the reaction CH3NC(CH3)NCH2O* → CH3NC(CH3)NCHO* + H* on Cu(111) by r2SCAN+rVV10//rev-vdW-DF2 (remark: not checked against measurements) => reaction energy E_rxn, non-interacting separate adsorbates -0.35 eV
the aqueous reaction Si(OH)2(NH2)(N(SiH3)2) + H3PO4 → Si(OH)2(NH2)(OP(O)(OH)2) + SiH3(NHSiH3), undissociated molecules at 1 mol/L in pure water, no explicit solvent by ωB97M-V/SMD//B3LYP-D4 (remark: checked against only a few measurements) => change in Gibbs energy on reaction at 25 °C -44.8 kJ mol⁻¹, electronic reaction energy ΔE -52.4 kJ mol⁻¹
(0001)-oriented α-quartz (SiO2) with 9.7 × 10¹⁴ geminal surface hydroxyls per cm², etch step (*O)2SiF2 + MeOH(g) → (*O)SiF2(OCH3) + *OH (MeOH breaking the Si-O back bond), 1.44 nm² surface cell by r2SCAN+rVV10 (remark: charges from the smooth valence density) => Σq_Bader (gas-derived atoms, TS) -0.04 e, q_Bader summed over the atoms from the gas (adsorbed product state) -0.10 e
zero-bias MIM junction of FE Hf0.5Zr0.5O2(001) (Pca2_1) with Mo(110) on both sides, 8 cation planes thick, ordered alloy, bcc Mo strained to fit the film, abrupt single-domain model, polarization counted from cubic fluorite, with Nb in place of all the outermost cations and 1/2 O added for each outermost cation at its top interface, polarized away from the top interface by PBEsol on r2SCAN+rVV10 geometries (remark: not checked against measurements) => change in conduction band offset at the top electrode relative to the stoichiometric interface 0.42 eV
gas-phase dissociative electron attachment e⁻ + Ta(NMe2)2 → Ta(NMe2)⁻ + NMe2 by B2GP-PLYP-D3(BJ)//ωB97X-D3(BJ) (remark: not checked against measurements) => thermodynamic threshold (T = 0 K) 4.00 eV
wet-etch step in which aqueous OH⁻ breaks the Si-H bond of SiGe (modeled as the cluster SiH(GeH3)2-H), 3 added explicit waters, c(etchant) = 1 mol/L, along the associative path by DLPNO-CCSD(T)/CBS//B3LYP-D4 plus ωB97M-V/SMD solvation (remark: this method missed its lab check) => relative Gibbs energy of the pre-reactive complex (25 °C, separated reactants as zero) 33.4 kJ mol⁻¹, ΔG of TS1 for Si-O bond formation at 25 °C with respect to the separate reactants 60.0 kJ mol⁻¹, Gibbs energy change from the separated reactants to the first intermediate (adduct) at 25 °C 25.6 kJ mol⁻¹, ΔG_TS2 relative to the free reactants (Si-H breaking, T = 25 °C) 80.7 kJ mol⁻¹, ΔG(IM2) relative to isolated reactants (bond cleaved, new group on central atom, T = 25 °C) 66.5 kJ mol⁻¹, ΔG_PC relative to isolated reactants (T = 25 °C) -61.9 kJ mol⁻¹
amorphous Si3N4, surface groups: 4.3 NH2/nm² + 4.3 NH/nm², reaction triazole → C2H2N3* + H* (by N-H scission, opening one of the surface's Si-N bonds; triazole = 1,2,4-triazole), 1.16 nm² supercell by rev-vdW-DF2//r2SCAN+rVV10 (remark: r2SCAN+rVV10 missed its lab check on barriers; a lower path may exist; an unconfirmed saddle; its edge-sharing tetrahedra may be unusually reactive; one patch of a glass that a learned potential made; the slab has a lower form) => E_TS − E_IS, with the adsorbed state as initial state (IS) 0.85 eV, transition-state energy relative to the separated reactants -0.17 eV
a free-standing (001) film of 6 cation layers cut from polar orthorhombic (Pca21) HfO2, polar axis c, with 2 HF taken up on each face per 26 Å² cell, faces named by its polarization as cut by r2SCAN+rVV10 (remark: not checked against measurements; the film left that phase as it relaxed, and what it became depends on the search) => slab energy in excess of the bulk crystal and free HF at 0 K, divided by the total area of both surfaces -0.988 J/m², energy with respect to the bulk monoclinic (P21/c) phase and isolated HF at 0 K -224.6 meV per cation
non-crystalline In2O3, O atom (bonded to 4 In; 3.00 Å from the defect) at an O vacancy (charge 0; the missing O was bonded to 3 In; nearest metals In at 1.5 Å, In at 1.8 Å, In at 3.0 Å, In at 3.6 Å and In at 3.7 Å) by r2SCAN (remark: such values missed their lab check; a learned potential made the glass) => nuclear quadrupole coupling constant C_Q of ¹⁷O -2.71 MHz, electric field gradient asymmetry parameter 0.32
periclase (MgO), V_O-V_Mg complex, charge -1, spin 1/2, about C4v symmetry, nucleus: O with 6 Mg at 2.09 to 2.14 Å, 2.09 Å from the atom with the most spin, mean of 4 alike by DD-PBE0 on HSE06 geometries => ¹⁷O A_iso -22.2 MHz, anisotropic ¹⁷O hyperfine coupling constant b (A∥ = a + 2b) -3.61 MHz, eQV_zz/h at the ¹⁷O nucleus -0.46 MHz, Voronoi atomic spin population ρ 0.025 electrons
bare C54-TiSi2(001), surface Ti atom (bonded to H and 8 Si, and to C and In of the adsorbate; level with the adsorbate-free surface's top heavy atom) beside reacted InMe3 (split into C2H6In (on Si and Ti) and CH3 (on Si)), coverage 0.64 per nm² by PBEsol ΔSCF on r2SCAN+rVV10 geometries (remark: its lab check passed, but had no case like this; the thin slab distorts; the surface is metastable, as it has a lower form; other products may be lower) => Ti 2p3/2 core-level shift with respect to the substrate line 0.64 eV
otherwise hydrogen-covered silicon (001)-(2×1) surface, reaction SiH3* → SiH* + H2(g) (elimination from an adsorbed fragment; the group's H leaves with one of its own H atoms) at the two atoms of one dimer (Ge-SiH3 and Ge-H), 2.36 nm² surface cell by ωB97M-V//r2SCAN+rVV10 (remark: not checked against measurements; other bonds change too) => reaction energy with products at infinite separation 2.14 eV, ΔE(ads. products), pre-desorption reaction energy 2.04 eV, desorption energy of the volatile product 0.09 eV
the reactant complex of the gas-phase protolysis Cu(acac)2 + HCOOH → Cu(HCOO)(acac) + Hacac, doublet; Hacac: acetylacetone (enol), acac: acetylacetonate by r2SCAN-D4//ωB97X-D3(BJ) (remark: not checked against measurements) => enthalpy change from the free reactants at 298 K -53.8 kJ mol⁻¹
hydrogen-terminated silicon (111) with one Si-H bond per top-layer atom, etch step (*Si)Si(OH)3 + H2O(g) → *SiH + Si(OH)4(g) (H2O breaking the last Si-Si back bond; once the site has reacted with 2 H2O), 1.15 nm² surface cell by HSE06-D3(BJ)//r2SCAN+rVV10 (remark: its k-points omit Γ, so the gap may be too wide; may include the relief of strain in an etched pit) => calculated post-step slab gap (thin slab, incl. surface states, free of gaseous products) 1.93 eV, top of the slab's occupied states relative to vacuum at the end of the step, with any evolved gas removed -5.30 eV, lowest unoccupied orbital energy ε_LUMO of the slab relative to E_vac (post-step, any volatile product removed) -3.38 eV
pristine Ir(111), surface Ir atom (bonded to 9 Ir, and to C of the adsorbate; 0.1 Å above the adsorbate-free surface's top heavy atom) beside the adsorbed product of the step SiMe3* → SiMe2* + Me* (earlier: SiMe3(NMe2) dissociates at its bond to NMe2), at a coverage of 0.98/nm² by r2SCAN+rVV10 (remark: the product may have lower forms) => shortest Ir–Ir bond 2.70 Å, longest Ir-Ir bond distance 2.77 Å, iridium–carbon bond distance to the adsorbate 2.11 Å
PH3 on clean Ge(100)-p(2×2) with buckled dimers, adsorbed as the whole molecule, 0.78 per square nanometre by RPBE-D3//r2SCAN+rVV10 (remark: the same calculation in r2SCAN+rVV10 missed its lab check) => adsorption energy E_ads (negative = exothermic) -0.76 eV
SiH2Cl adsorbed on Mo(110) by RPBE//rev-vdW-DF2 (remark: the same calculation in rev-vdW-DF2 missed its lab check; some starts fell apart, so it may be short-lived) => formation energy (gas-phase references: SiH4, HCl, H2) -2.33 eV
CH3Cl* dissociation to CH3* + Cl* at the (0001) surface of cobalt by rev-vdW-DF2 (remark: not checked against measurements) => reaction energy E_rxn, non-interacting separate adsorbates -1.69 eV
polar orthorhombic (Pca21) HfO2 with Pb on 3.12% of the cation sites and compensating vacancies on 1.56% of the O sites, fully relaxed at zero stress, one Hf31PbO63 special quasirandom structure, uniform switching path that exchanges the polar and spacer layers by r2SCAN+rVV10 (remark: not checked against measurements) => end-point energy difference of the switching path (final minus initial) at fixed dopant arrangement 26.1 meV per formula unit, spontaneous polarization P_s (half the switched charge along c) 50.8 μC cm⁻²
(Zn, Hf)-codoped w-Al0.67Sc0.33N with Zn on 4.17% and Hf on 4.17% of cation sites, unstressed, disorder represented by a single Al28Sc16Hf2Zn2N48 quasirandom cell by r2SCAN => static k value perpendicular to the c-axis at fixed strain 9.78, c-axis static dielectric constant, strain-clamped 13.78
bare Cu2O(111), ordered monolayer of the phosphonic acid C6H2F5O3P (R-PO(OH)2 → RPO3H* + H*, R = pentafluorophenyl, H* on a surface anion), 3.23 molecules per nm², 2 per cell by rev-vdW-DF2 (remark: this kind of calculation missed its lab check; such tilts were far too large; a non-stoichiometric surface may be more stable; includes a rearrangement of the surface) => mean tilt angle θ of the tails relative to the surface normal 37 degrees
gaseous W(OMe)3⁻, triplet, anion of: trimethoxotungsten by ωB97X-D3(BJ) => distance between the central W atom and a coordinating O atom 1.940 Å, θ(O–W–O) 120 degrees
amorphous oxide with a metal composition of In:Ga:Zn = 2:1:1, In atom (bonded to 6 O; to 5 O without the defect; 3.85 Å from the defect) at interstitial H (charge -1; as H on metal; nearest metals Zn at 1.6 Å, In at 1.8 Å, In at 3.2 Å, In at 3.4 Å and Ga at 3.5 Å) by LAK on r2SCAN geometries (remark: such values missed their lab check, which had only other elements; a learned potential made the glass; usually not the lowest form at this charge; includes a lasting rearrangement of the glass) => ¹¹⁵In NQCC (C_Q) 171 MHz
the reaction CH3N(CH3)CH2CHN(CH2)CH2* → CH2CHN(CH2)CH2* + N(CH3)2* on Si-terminated NiSi2(111) by RPBE//rev-vdW-DF2 => transition-state energy relative to the adsorbed reactant 1.16 eV